Computed values

O vacancy near the interface of HfO2/SiO2 on Si(001) (model 2), interface 3 (2nd SiO₂/HfO₂) + 3.1 Å into a-HfO₂, site with 3 bonded Hf by HISS (remark: one site in one model; shallow levels aren't counted; a nearby site is lower; a lower state of another sort isn't counted; includes a wider rearrangement of the stack; a lower structure may be missing) -> preferred charge state for a Fermi level at the Si valence-band edge 2 e, q at E_F = E_CBM of Si 0.00 e
oxygen vacancy with N added, close to the interface between SiO₂ and Si(001) (model 3), 5.6 Å into the a-SiO₂ from interface 1 by HISS (remark: one site in one model; shallow levels aren't counted) -> preferred charge state for a Fermi level at the Si valence-band edge 0.00 e, q at E_F = E_CBM of Si -1 e
H interstitial near the interfaces of a ZrO₂/SiO₂/Si(001) gate stack, 0.4 Angstrom into the amorphous ZrO₂ layer from interface 2, the first SiO₂–ZrO₂ interface, bonded to 1 O at charge +1, to 2 Zr at charge -1 by r2SCAN (remark: one site in one model; shallow levels aren't counted; includes a wider rearrangement of the stack; its depth differs with its charge) -> preferred charge state for a Fermi level at the Si valence-band edge 1 e, q at E_F = E_CBM of Si -1 e
a Si vacancy near the interface of HfO2 on Si(001), 0.3 Å into the Si from interface 2, the lower (001) face of Si against HfO2, at a site bonded to 2 O + 2 Si by HISS (remark: one site in one model; shallow levels aren't counted; includes a wider rearrangement of the stack) -> preferred charge state for a Fermi level at the Si valence-band edge 2 e, q at E_F = E_CBM of Si 0.00 e
O vacancy near the interface of Hf₀.₅Zr₀.₅O₂/SiO₂ on Si(001), 0.1 Å into the amorphous Hf0.5Zr0.5O2 from interface 2, the first interface of SiO2 with Hf0.5Zr0.5O2, at a site bonded to 1 Si + 2 Zr by HISS (remark: one site in one model; shallow levels aren't counted; the defect moves or rebonds away from this site; includes a wider rearrangement of the stack; a lower state of another sort isn't counted; a lower structure may be missing) -> preferred charge state for a Fermi level at the Si valence-band edge 2 e, q at E_F = E_CBM of Si 0.00 e
Si₂N₂O on Si(001), Si dangling bond (backed by three Si, a centre of the Pb family) with N in place of the Si near the interface, 0.9 Å deep in Si, measured from interface 1 by HSE06 (remark: one site in one model; shallow levels aren't counted; the defect moves or rebonds away from this site) -> preferred charge state for a Fermi level at the Si valence-band edge 2 e, q at E_F = E_CBM of Si -1 e